[a mean-field microkinetic model on RPBE//rev-vdW-DF2 (worse than guessing on published processes)] thermal ALD of Rh on Rh(211) from Rh(CH2CHCH2)(CO)2, then H2, doses: 10 Pa for 2 s then 100 Pa for 10 s, with 5 s purges (remark: this model missed its lab check; every site acts as a step edge in the model; the precursor already loosens a ligand as it lands; the model has no sink for the precursor's carbon, so any that stays limits growth; self-limited growth, with solid C favoured): net per-cycle Rh growth at 100 °C = 1.0 atoms/nm²